We ran Boltzmann equation in PET-MAD, on a structure that the potential relaxed and DFT didn't on Br2 Cl8 Cs2 Mg3 Rb2 (space group Cmce) (temperature: 300) and found that its average κL at 300 K (MLIP, BTE) is 0.42 W m⁻¹ K⁻¹, its lattice contribution to the thermal conductivity at 300 K, maximum over all directions (Boltzmann transport, machine-learnt potential) is 0.49 W m⁻¹ K⁻¹, its lattice contribution to the thermal conductivity at 300 K, minimized over direction (Boltzmann equation, ML interatomic potential) is 0.28 W m⁻¹ K⁻¹, its highest-to-lowest directional ratio of lattice thermal conductivity κl at 300 K obtained by solving the BTE with a machine learning potential (MLP) is 1.76, its MLIP-BTE average κ_lat at 300 K with no isotope scattering is 0.42 W m⁻¹ K⁻¹ and its average phonon linewidth-to-frequency ratio at 300 K from the Boltzmann transport equation with a machine-learned interatomic potential is 7.22 %.